DFT results

crystal  symmetry  theory  cell volume per atom [Å3/atom]
MoSn2S2  #187  vdW-DF-cx  22
C16H20B2N2  P-1  r2SCAN+D4  9